SiO2(101) surface (α-cristobalite) bearing 4.9 OH/nm² as single silanols, reaction O-SiH(NMe2)2* + N2O → O-Si(NMe2)2(OH)* + N2 (oxidant's insertion; following O-H* + SiH(NMe2)3 → O-SiH(NMe2)2* + HNMe2; the grafted Si is bonded to one O of the surface), 1.63 nm² slab cell
functional: ωB97M-V//r2SCAN+rVV10 with a CCSD(T) cluster correction
remark: not checked against measurements
adsorption energy prior to reaction, negative for binding: -0.36 eV
overall reaction energy, from separated reactants to separated products: -4.63 eV
energy of reaction from isolated reactants to adsorbed products, before any product desorbs: -4.80 eV
ΔE_des of the gaseous product: 0.17 eV

mono-H-terminated Si(100)-(2×1) (one H bonded to each dimer atom), etch step H2O2(g) → H2O (near the surface, with no covalent bond to it) + O (on its neighbour Si and the site's own Si), with the surface's Si-Si (the named bond) parted (the first reaction of H2O2 near the Si-Si back bond of (*Si)2Si(OH)2; once the site has reacted with 1 H2O), lateral cell area of 1.18 nm²
functional: HSE06-D3(BJ)//r2SCAN+rVV10
remark: not checked against measurements
pre-reaction adsorption energy, negative for a bound state: -0.56 eV
reaction energy relative to the separated reactants: -5.62 eV